{"formula": "Al2Ca", "sg": "Fd-3m, #227", "case": "0.2 at.% excess Ca", "xc": "r2SCAN + dilute-defect thermodynamics", "remark": "this method missed its lab check on diffusion in compounds; a lower path may exist", "Arrhenius activation energy of diffusion by Ca interstitials at 300 °C, including defect formation and migration [eV]": 3.89}